Simulation summary

aqueous equilibrium [NbO(O2)2(H2O)2]⁻ ⇌ [NbO(O2)2(OH)]²⁻ + H2O + H⁺, ligand, in any protonation state: peroxide
functional: LC-ωPBE-D3(BJ)/SMD//B3LYP-D4 with no outer waters and a literature proton hydration energy
remark: the same calculation in ωB97M-V/SMD missed its lab check; the method's mean absolute error on like measurements is 4.1 log units
pK_a at 25 °C: 5.8